Computed values

EAM (force field) predicts that Pd₅PtPb₁₄ (I4mm, tetragonal) has a volume of 27.4 Å³ per atom.
DFT (PBEsol) gives a sheet of GdSI a largest spin moment on one atom of 6.921 μB.
TPSSh gives SrH₂F₄ (Fddd, orthorhombic) a median energy of the optical transitions of 18.51 eV.
HSE06 hybrid DFT gives a neutral Cu-on-Co antisite in Co₃Cu₃S₈ (R3̄m, rhombohedral) (pure-element reservoirs, 28-atom supercell) (remark: doubtful: it includes the strain energy of another functional's geometry) a formation energy of 2.42 eV.
r2SCAN meta-GGA predicts that a neutral Cs vacancy (next to 2 Br and 4 Cl) in Cs4Cl3Br (Pm-3m) (32-atom cell) has a largest spin moment on one atom of 0.168 μB.
MS1 predicts that BaMn₂Al₉ (P6/mmm, hexagonal) (remark: doubtful: it includes the strain energy of another functional's geometry) has a formation energy of -0.22 eV per atom.
r2SCAN+D3(BJ) predicts that a (0 1 0)-oriented YWB₄ surface (Pbam, orthorhombic) (11.6-Å-thick slab) has a surface energy of 3.09 J/m².
GW (G0W0@r2SCAN) predicts that neutral interstitial O in Mg₂AgF₅ (Cmcm, orthorhombic) (48 atoms per supercell) (remark: doubtful) has a theoretical widest gap near the Fermi level of 4.246 eV.
PBEsol+DMFT predicts that Ni₄Bi₂Sb₂AsP₃ (P1, triclinic) has a largest lasting moment of a d shell in the paramagnet of 0.032 μB, a largest instantaneous moment of a d shell of 1.022 μB and a mass enhancement of the quasiparticles of 1.102.
PET-OMAD-S (machine-learned potential) gives BaCaZn₂Ge₂ (P3̄m1, trigonal) a volume of 23.5 Å³ per atom.
r2SCAN meta-GGA predicts that a (0 1 0)-oriented Cr₄N surface (Fdd2, orthorhombic) (6.9-Å-thick slab) has a work function of 3.72 eV.
SevenNet-0 (machine-learned potential) predicts that Ba2TiMnSe6 (P-3m1) (remark: not the ground state) has a formation energy of -1.29 eV per atom.
DFT (PBEsol) predicts that a neutral Ge-on-Si antisite (site 8 of 8) in Si₂CGe (Cm, monoclinic) (48 atoms per supercell) (remark: doubtful: the cell isn't fully relaxed) has a density of states within about 0.4 eV of the Fermi level of 0.219 states/eV per atom.
r2SCAN+D3(BJ) predicts that neutral interstitial H in HfTi₄Se₈Te₂ (P3̄m1, trigonal) (45 atoms per supercell) has a largest shift of a host atom of 0.241 Å.
HSE06 hybrid DFT predicts that a neutral H interstitial in BaCa4Zn (P4/mmm) (24-atom cell) has a density of states within about 0.4 eV of the Fermi level of 0.871 states/eV per atom.
BEEF-vdW predicts that a sheet of Bi₂Sb₂S₃Se₃ (remark: doubtful) has an ionization energy of 5.83 eV.
HSE06 hybrid DFT gives Ta₃Mo₅ (I4/mmm, tetragonal) a theoretical band gap of 0.00 eV.
vdW-DF2 gives Si substituting for Mo in 3R-MoS2 (R3m) (1 in 12) a net spin moment of the cell of 1.917 μB and a largest spin moment on one atom of 0.243 μB.
r2SCAN meta-GGA predicts that a (1 0 0)-oriented SrCuNiP₂ surface (I4̄m2, tetragonal) (12.0-Å-thick slab) has a surface energy of 1.06 J/m².
DFT (PBEsol) gives a (1 1 0)-oriented CaAg₂In surface (Fm3̄m, cubic) (9.8-Å-thick slab) (remark: doubtful) a work function of 3.24 eV.
PET-OMAD-S (machine-learned potential) gives MgZnSi₂Sb₂As₂ (C2, monoclinic) a formation energy of -0.07 eV per atom.
r2SCAN meta-GGA predicts that the neutral Zr vacancy in Mg₃Zr₂Ga₃ (Pmmm, orthorhombic) (32 atoms per supercell) has a density of states within about 0.4 eV of the Fermi level of 0.337 states/eV per atom.
optB88-vdW predicts that Ge substituting for Si (site 1 of 2) in TaSiC2 (Cm) (1 in 12) (remark: doubtful: it includes the strain energy of another functional's geometry) has a substitution energy of 1.51 eV.
DFT-LDA gives AgCuAsO4 (I-4) a magnetic moment of 0.12 μB per atom.
r2SCAN meta-GGA gives Li₂MgCdAs₂ (P4̄m2, tetragonal) a bulk modulus of 52 GPa.
DFT (PBEsol) predicts that the (11-20) surface of RbAu3Si (R3m) (10.2 Å film) has a work function of 3.78 eV.
optB88-vdW predicts that a (1 0 0)-oriented Ca₂In₂Bi₃ surface (C2/m, monoclinic) (8.1-Å-thick slab) has a work function of 3.91 eV.
DFT (PBEsol) gives Fe4Cu2AlGa5 (I4/mmm) a density of 8.219 g/cm³, a mean distance to the nearest neighbour of 2.485 Å, a lattice constant a of 4.063 Å, a lattice constant c of 17.77 Å, a mean distance from Al to its 14 nearest neighbours of 2.648 Å and a mean distance from Ga to its 14 nearest neighbours of 2.688 Å.
DFT-LDA predicts that As replacing Sn (site 4 of 6) in AuCuInSn₃ (P3m1, trigonal) (on 1 of 18 sublattice sites) has a density of states within about 0.4 eV of the Fermi level of 0.400 states/eV per atom.
PET-OMat-S (machine-learned potential) predicts that Mn6Ga5Al (Cmmm) has a lowest optical phonon at the zone centre (negative if imaginary) of 117.5 cm⁻¹.
DFT (PBEsol) predicts that Ag₃InTiSe₄ (P4̄3m, cubic) has an electron effective mass of 0.91 electron masses.
DFT (PBEsol) gives Bi substituting for Sn in antiperovskite Yb3SnO (Pm-3m) (1 in 8) (remark: doubtful) a density of states within about 0.4 eV of the Fermi level of 6.142 states/eV per atom.